r2SCAN+rVV10 run on one Zr atom on free-standing monolayer 1H-MoTe2 with one Te vacancy in the upper face, at the transition state for passing through finished: height above the sheet's mid-plane = -3.39 Å, Bader charge of Zr = 1.05 e, Hirshfeld moment of Zr = 1.72 μB, net spin moment = 0.0 μB, shortest Zr-Te distance = 2.78 Å, shortest Zr-Mo distance = 3.27 Å
HSE06//r2SCAN+rVV10 run on HBr-dosed m-WO₃(001), initially clean, at an uptake of 2.8 HBr nm⁻², 1.08 nm² slab cell finished: shift of the vacuum level from the unmodified surface (against the potential deep in the slab) = 0.11 eV
harmonic transition-state theory on rev-vdW-DF2 run on the reaction SiH3Cl* → SiH2Cl* + H* on Si-terminated NiSi2(111) precovered with 7.8 CO per nm², 1.15 nm² cell (remark: this method missed its lab check on clean surfaces' barriers; the surface itself rearranges; the layer rearranges into a lower form than its reference; an adsorbed state may be short-lived; the layer has a lower arrangement that the search missed; counts from the reactant's rearranged layer; the layer is metastable) finished: log10 of the forward rate constant in s⁻¹ (200 °C) = 2.0, log10 of the forward rate constant in s⁻¹ (300 °C) = 3.7, log10 of the forward rate constant in s⁻¹ (400 °C) = 5.0
r2SCAN meta-GGA run on a-InGaO (In:Ga = 1:2), Ga atom (bonded to 4 O; 2.64 Å from the defect) at interstitial H (charge -1; as a hydroxyl; nearest metals Ga at 2.5 Å, Ga at 2.5 Å, Ga at 2.5 Å, Ga at 2.6 Å and In at 2.8 Å) (remark: not checked against measurements; a learned potential made the glass; metals trap two of the electrons, and in HSE06 such forms are almost never as stable as charge +1; includes a lasting rearrangement of the glass; without the cell's charged background, about 0.2 eV higher per unit of positive charge; with the core hole its sign may differ) finished: initial-state Ga 1s binding-energy shift (relative to its element's mean in the defect-free film) = 0.28 eV, initial-state Ga 1s binding-energy shift (relative to the same atom without the defect) = 0.17 eV
DD-r2SCAN run on α-quartz SiO2 [P3221], C on O's site next to Ge on Si's site, in its lowest form at each charge (remark: the supercell may bias an open shell's anisotropy; not checked against measurements) finished: lowest principal value of the elastic dipole (positive if it expands the crystal) (charge 0) = -0.5 eV, middle principal value of the elastic dipole (positive if it expands the crystal) (charge 0) = 1.4 eV, highest principal value of the elastic dipole (positive if it expands the crystal) (charge 0) = 8.8 eV
DFT-LDA run on 6-layer stack of BN in Ab Bc Ca Bc Ca Bc stacking, bottom-up stacking notation, uppercase anions (remark: not checked against measurements) finished: lattice constant (fixed at the lone layer's) = 2.489 Å, electrostatic potential step (vacuum above minus below) = 147.6 mV, out-of-plane 2D polarization (positive upward) = 1.307 pC/m
HISS run on N on O's site in amorphous In-Ga-Zn oxide (In:Ga:Zn = 2:2:1), at an O site originally bonded to Ga at 1.85 Å, Ga at 1.86 Å, In at 2.25 Å (remark: a learned potential made the glass; not checked against measurements, and a related check on crystals missed; a single hole may be bound too weakly; one site in one model; includes a lasting rearrangement of the glass) finished: transition level below conduction band (0/-1) = 0.79 eV
r2SCAN meta-GGA run on Ge (germanium), defect pair of substitutional carbon and substitutional carbon, N↑ − N↓ equivalent to 1 μB at q = -1 and 0 μB at q = -2 (remark: the spin is unsure; the pair isn't bound at some charges; one charge would lose its carrier to a band; from an extrapolated curve; such barriers missed their lab check, and real ones can be far lower) finished: classical capture barrier from the configuration-coordinate curves (hole capture at charge -2) = 0.78 eV
r2SCAN meta-GGA run on cubic WN (tungsten mononitride) [Pm-3m, no. 221], B bound to the W vacancy, B coordinated by 3 N, vacancy formation energy included, referenced to α-rhombohedral B and elemental W (remark: not checked against measurements) finished: solution energy (without zero-point energy) = 2.90 eV
PBEsol on r2SCAN+rVV10 geometries run on orthorhombic (Pca2_1) Hf₀.₅Zr₀.₅O₂(001) ferroelectric capacitor with W(110) electrodes at zero bias, 8 cation planes thick, ordered alloy, bcc W strained to fit the film, abrupt single-domain model, polarization counted from cubic fluorite, with 1/6 O removed for each outermost cation at its top interface, polarized toward the top interface (remark: not checked against measurements) finished: out-of-plane electric field in the film (negative if it opposes the polarization) = 1.7 MV/cm
DD-PBE0 on HSE06 geometries run on m-zirconium dioxide, defect pair of zirconium-site aluminum and an interstitial hydrogen atom, charge +1, spin 1/2, about C1 symmetry, nucleus: O with 3 Zr at 2.14 to 2.23 Å, with the most spin (remark: a lower, rearranged state exists) finished: isotropic ¹⁷O hyperfine coupling a = -47.0 MHz, axial ¹⁷O hyperfine coupling b (A∥ = a + 2b) = -115 MHz, quadrupole coupling eQVzz/h of ¹⁷O = -12.2 MHz, net spin on the atom (in its Voronoi cell) = 0.743 electrons
rev-vdW-DF2//r2SCAN+rVV10 run on otherwise bare GaP(110) slab with adsorbed InMe3, undissociated, 0.80 molecules/nm² (remark: the same calculation in r2SCAN+rVV10 missed its lab check; partly dissociated, with a bond stretched by over 18%; at best metastable, as a reacted form is lower in r2SCAN+rVV10) finished: adsorption energy (negative if bound) = -1.37 eV
optB86b-vdW on r2SCAN geometries run on Ta2C [P-3m1], dissolved Sn, rich limits set by the pure elements or spontaneous vacancies, ignoring other compounds (remark: the same calculation in r2SCAN missed its lab check) finished: equilibrium activation energy of diffusion by Ta vacancies, from its most stable site (Ta-rich) = 8.40 eV, equilibrium activation energy of diffusion by Ta vacancies, from its most stable site (C-rich) = 7.41 eV
ωB97M-V/SMD//B3LYP-D4 with no outer waters run on aqueous conversion of [Au(C2H3N3)2(H2O)2]³⁺ (square planar, singlet, ligand bound by 2 ring N, protonated at ring N ×2) to [Au(C2H3N3)(C2H4N3)(OH)(H2O)]³⁺ (square planar, singlet, ligand bound by 2 ring N, protonated at ring N ×3), balanced by liquid water; ligand, in any protonation state: 1,2,4-triazole (remark: not checked against measurements) finished: standard Gibbs energy change at 25 °C = 0.0 kJ/mol
r2SCAN+rVV10 run on Si₂₇C₁₈O₄₅H₅₄ model of porous organosilicate glass (SiCOH) with two methyls for every three silicon atoms, reaction Si-O + H2S → Si-SH + H-O of one molecule with one Si-O bond, for a single site chosen for its low-energy product, bond length 1.63 Å, the Si under attack bound to 3 O and 1 C and the departing O to 2 Si at 151° to that bond (remark: barely checked against measurements; the glass is a bond-switching model; probably about 0.2 eV too low, to judge by coupled cluster on molecules) finished: transition-state energy (relative to the free gas and the empty glass) = 1.50 eV, activation barrier (from the molecule's lowest state beside the bond) = 1.90 eV
HISS run on carbon substituting for hafnium near the interface of amorphous HfO₂ on amorphous InGaZn₄O₇, 5-coordinated site (all O) in amorphous HfO₂, 1.2 Å away from interface 1 (remark: one site in one model; a metastable level in HSE06; includes a wider rearrangement of the stack; the same calculation in HSE06 missed its lab check) finished: transition level above valence band of amorphous InGaZn4O7 (+1/0) = 1.46 eV
ωB97M-V/SMD//B3LYP-D4 run on OH⁻-mediated Ge–Si bond breaking with N(CH₃)₄⁺ participation in the SiGe model compound Ge(SiH₃)₃-SiH₃ in water, direct mechanism with no adduct intermediate, 3 additional explicit waters, preformed etchant complex at 1 mol/L (remark: this method missed its lab check; in ωB97M-V/SMD it lies below a neighboring minimum, so is no barrier from that side) finished: Gibbs energy of the first transition state relative to the separated reactants (Ge-O forms and Ge-Si breaks, 25 °C) = 110.2 kJ/mol
r2SCAN+rVV10 run on 4H-polytype SiC, (0001) surface with bilayer steps, remaining dangling bonds terminated by H, reaction CH3Cl(g) → CH3* + Cl* (dissociative adsorption) at two neighbouring atoms of a step's edge (bare C and bare C), in-plane supercell area 2.62 nm² finished: zero-point correction to the activation barrier (from the adsorbed state) = -0.06 eV, zero-point correction to the transition-state energy (relative to the separated reactants) = -0.04 eV, zero-point correction to the adsorption energy before reaction = 0.02 eV, zero-point correction to the reaction energy (from the separated reactants to the product) = 0.11 eV
r2SCAN-D4//ωB97X-D3(BJ) run on ligand-exchange pathway from In(CH₃)₂F + Al(CH₃)₃ to In(CH₃)₃ + Al(CH₃)₂F in the gas phase (remark: not checked against measurements) finished: reaction enthalpy at 298 K = -76.0 kJ/mol
DD-r2SCAN run on bixbyite indium(III) oxide [Ia-3, no. 206], defect pair of an interstitial hydrogen atom and a native oxygen interstitial, overall spin moment 1 μB when the defect charge is +2, 0 μB when it is +1, metastable arrangement when it is +1 (remark: the pair isn't bound at some charges) finished: transition level above valence band (+2/+1) = 1.11 eV, transition level below conduction band (+2/+1) = 2.41 eV
r2SCAN+rVV10 run on clean GaN(10-10), Cl atom (in Cl2HSi; bonded to Si, and to Ga of the surface) of reacted SiHCl3 (split into Cl2HSi (on Ga and N) and Cl (on Ga)), adsorption density 1.01 nm⁻² (remark: other products may be lower) finished: bond length Cl-Si = 2.17 Å, bond length Cl-Ga (to the surface) = 2.42 Å, height above the adsorbate-free surface's top heavy atom = 2.1 Å
PBE0-D3(BJ)//ωB97X-D3(BJ) run on intermediate of the gas-phase reaction Ru(cyclo[CHCHCHCHN])(EtCp) + Si(OH)3(Si(OH)3) → Ru(cyclo[CHCHCHCHN])(Si(OH)3) + Si(OH)3(cyclo[C(CH2CH3)CHCHCHCH]), singlet, whose only reacting bonds are the old Ru-C and the new Ru-Si; second reactant: a molecular model of an oxygen vacancy, which is an Si-Si bond; surface modeled: silica (remark: not checked against measurements) finished: enthalpy at 298 K relative to the separated reactants = -12.2 kJ/mol
BEEF-vdW + harmonic transition-state theory on rescaled rev-vdW-DF2 geometries and vibrations run on outward diffusion of F at the Co/Si-terminated CoSi2(110) surface, 1.2 F atoms/nm², from its most stable site up to 2.15 Å deep to that on the surface (remark: not checked against measurements) finished: log10 of the rate constant in s⁻¹ (200 °C) = 10.7, log10 of the rate constant in s⁻¹ (300 °C) = 11.1, log10 of the rate constant in s⁻¹ (400 °C) = 11.3
r2SCAN ΔSCF on r2SCAN+rVV10 geometries run on bare θ-TaN(0001), ending in Ta, O atom (in C6MoO6; bonded to C, and to 2 Ta of the surface; one of 2 alike) of reacted Mo(CO)6 (split into C5MoO5 (on Ta) and CO (on Ta)), adsorption density 1.12 nm⁻² (remark: its lab check passed, but had no case like this; the surface is metastable, as it has a lower form; other products may be lower) finished: core-level O 1s binding energy (from the Fermi level, calibrated to one measured line) = 531.75 eV